Mn₂Rh₃Ge (P6₃/mmc, #194)
functional: HSE12s
remark: not the ground state
magnetic moment: 1.55 μB/atom

ZrRu₂N (P4/nmm, #129), in the unit cell of ZrNb₂N
functional: HSE12s
calculated bandgap energy: 0.00 eV